formula	system	functional	result
gas-phase reaction Co(CO)2(NO)(NCMe) → Co(CO)(NO)(NCMe) + CO	NCMe: acetonitrile	PBE0-D3(BJ)	R(Co-C_LG) in the reactant, LG = leaving group 1.802 Å; total Wiberg-Mayer bond order to the leaving ligand 0.73; relaxed force constant of the dissociating bond 228 N/m; sum of Bader atomic charges over the leaving ligand in the reactant -0.19 e; electronic bond dissociation energy without fragment relaxation 164 kJ/mol
gas-phase reaction Co(MeCp)(C2H4)2 → Co(MeCp)(C2H4) + C2H4	-	PBE0-D3(BJ)	R(Co-C_LG) in the reactant, LG = leaving group 2.002 Å; total Wiberg-Mayer bond order to the leaving ligand 1.01; sum of Bader atomic charges over the leaving ligand in the reactant -0.20 e; electronic bond dissociation energy without fragment relaxation 144 kJ/mol
the gas-phase reaction CoCp(CO)(PH3) → CoCp(PH3) + CO	-	PBE0-D3(BJ)	R(Co-C_LG) in the reactant, LG = leaving group 1.707 Å; total Wiberg-Mayer bond order to the leaving ligand 1.07; relaxed force constant of the dissociating bond 378 N/m; sum of Bader atomic charges over the leaving ligand in the reactant -0.27 e; electronic bond dissociation energy without fragment relaxation 168 kJ/mol
gas-phase reaction CoCp(CO)2 → CoCp(CO) + CO	-	PBE0-D3(BJ)	R(Co-C_LG) in the reactant, LG = leaving group 1.723 Å; total Wiberg-Mayer bond order to the leaving ligand 0.96; relaxed force constant of the dissociating bond 355 N/m; sum of Bader atomic charges over the leaving ligand in the reactant -0.19 e; electronic bond dissociation energy without fragment relaxation 166 kJ/mol